DFT results

We ran r2SCAN on HSE06 geometries on the Ca_Ga-Mn_Ga associate in wurtzite GaN (charge +1, spin 1, about Cs symmetry, nucleus: Mn with 4 N at 1.73 to 1.83 Å, part of the defect and with the most spin) (remark: not checked against measurements) and found that its ⁵⁵Mn quadrupole coupling constant C_Q is 16.7 MHz.